Computed values

With HSEsol, we obtain for InGaAl2Sb4 (space group P1) (Cm order with 54% unlike pairs) (remark: doubtful: it includes the strain energy of another functional's geometry) an energy relative to the Cm ordering with 46% unlike pairs of 2.031 meV atom⁻¹. Calculations on TaNbO₅ (space group I4mm) with DFT-LDA yield a formation energy per atom of -2.9 eV per atom.